* monoclinic Ge$_{2}$Sb$_{2}$S$_{5}$ in Cm, #8: LAK theoretical minimum direct energy gap 0.469 eV
* orthorhombic ordered Hf$_{0.25}$Zr$_{0.25}$Ti$_{0.5}$O$_{2}$ in C222, #21, +1.5% (001) biaxial strain: PBEsol+U energy relative to the unstrained structure 3.476 meV atom⁻¹, avg. in-plane stress (+ = tension) 2.891 GPa
* TaNb3S8 in Cmmm: PBEsol heat of formation -0.97 eV/atom
* monoclinic Ti$_{4}$NbN$_{5}$ in C2/m, #12: SevenNet-l3i5 (machine-learned potential) (remark: without LO-TO splitting) ω$_{max}$(Γ) 581 cm^-1
* cubic CoPd$_{3}$ in Pm$\bar{3}$m, #221: PBEsol net spin moment 0.80 Bohr magnetons per atom; vs experiment: CoPd3 (phase not stated): saturation moment per atom 0.85 μB (extrapolated to 0 K and infinite field, magnetic induction)
* tetragonal LiMnBi$_{2}$ in P4/nmm, #129: PBE (remark: not the ground state) density of states within about 0.2 eV of the Fermi energy 0.659 states/eV per atom, spin polarization near E$_{F}$ -21.53 %, maximum spin magnetic moment on a single atom 3.794 μB
* cubic CoAl in P2$_{1}$3, #198, constrained to the CoSi lattice: LDA density of states within about 0.2 eV of the Fermi energy 0.667 states/eV per atom
* monoclinic ordered In$_{0.5}$Ga$_{0.5}$P$_{0.75}$As$_{0.25}$ in Pm, #6: PBEsol lattice parameter a 6.639 angstrom, cell parameter along the b axis 4.007 angstrom, c-axis length 6.997 angstrom, ρ$_{calc}$ 4.790 g/cm3, average distance from each atom to its closest neighbor 2.423 angstrom, ∠(a, c) of the conventional cell 90.13 °
* double perovskite Cs$_{2}$AgInF$_{6}$ in Fm$\bar{3}$m, #225: PW91 ν$_{VRH}$ 0.351, longitudinal wave velocity of the polycrystalline aggregate 3.376 km s⁻¹, aggregate shear-wave velocity V$_{S}$ 1.618 km s⁻¹, Debye characteristic temperature from elastic data 201.4 K
* trigonal GeBi$_{4}$Te$_{7}$ in P$\bar{3}$m1, #164, under 4 GPa pressure: GFN1-xTB (tight binding) mean atomic volume 27.5 Å³/atom
* ordered Sn$_{0.75}$Ge$_{0.25}$S$_{2}$, sheet, uniaxial Δa/a$_{0}$ = +2%, with a the shortest lattice vector: PBE (remark: doubtful) hole effective mass (harmonic mean over directions) 0.728 m_e
* orthorhombic Cs$_{2}$SiP$_{2}$ in Ibam, #72, uniaxial strain ∥ [010]: -1%: PBEsol theoretical band gap 1.23 eV